Computed values

RPBE gives chlorine interfacial diffusion at the coincidence-lattice interface of Mo(110) against Ru(0001) (domain matching at 15:16 surface unit cells, 24.7° twist, Ru carrying strains of 3% and 0.9%) (remark: the same calculation in r2SCAN missed its lab check; an idealized interface) a Cl_Mo–V_Mo pair migration barrier along [1̄11] of 1.97 eV, a Cl_Mo–V_Mo pair migration barrier along [11̄2] of 1.97 eV, a chlorine interstitial or interstitialcy migration barrier in the [1̄11] direction of 1.13 eV and a chlorine interstitial or interstitialcy migration barrier in the [11̄2] direction of 1.13 eV.